Simulation summary

Task: estimate the GGA-PBE result for ordered Cd0.5Hg0.5S0.75Se0.25 (Amm2) (superlattice with a 1 + 1 repeat).
Answer: mean distance from Hg to its 4 nearest neighbours 2.627 Å